Calculated properties

| formula | symmetry | system | functional | remark | max. displacement of host atoms [Å] |
|---|---|---|---|---|---|
| H2HgNCl | Pmma | neutral N interstitial, 40-atom cell | rVV10 | - | 1.843 |
| CrAsSe | Pca2₁, orthorhombic | neutral interstitial arsenic (Asᵢ), calculated in a cell of 24 atoms | DFT (r2SCAN) | - | 1.748 |
| Zr4NbCN4 | R-3m | neutral B interstitial, 30-atom cell | DFT (r2SCAN) | - | 0.529 |
| Hf₄C₃S | R3̄m, rhombohedral | neutral oxygen in an interstitial position (Oᵢ), calculated in a cell of 32 atoms | DFT (r2SCAN) | - | 0.350 |
| Rb₂TcF₆ | P3̄m1, trigonal | neutral interstitial fluorine (Fᵢ), calculated in a cell of 27 atoms | DFT (r2SCAN) | - | 1.497 |
| Cd₃Se₂Te | I4̄m2, tetragonal | neutral oxygen in an interstitial position (Oᵢ), calculated in a cell of 30 atoms | hybrid DFT (HSE06) | - | 0.506 |
| SnGe7Se7Te | Pm | neutral Ge vacancy (site 3 of 7), 32-atom cell | rVV10 | doubtful: the cells may differ in a second way, such as a distortion that only some of them made, so their differences needn't come from the stated change | 1.142 |
| Mo₄As₃P | Pm, monoclinic | neutral interstitial arsenic (Asᵢ), calculated in a cell of 32 atoms | DFT (r2SCAN) | - | 1.874 |